formula, space group, theory, result
Na2V(CO3)(PO4), P21, r2SCAN+U, effective density of valence states at 300 K 2.7e+20 per cm³; distance to the next valence band of its spin 0.12 eV; distance to the valence top of the other spin 1.76 eV
CaH2Br2, P-1, DFT-HSE06, computed least direct gap 6.26 eV; computed band gap with spin-orbit coupling 6.07 eV
Fe8SiO12, P21/m, r2SCAN+U, volume 10.6 Å³/atom
BaCaPt2Ga4, Amm2, DFT-r2SCAN, mean Bader charge (Ba) 1.21 e; mean Bader charge (Ca) 1.43 e; mean Bader charge (Pt) -1.50 e; mean Bader charge (Ga) 0.09 e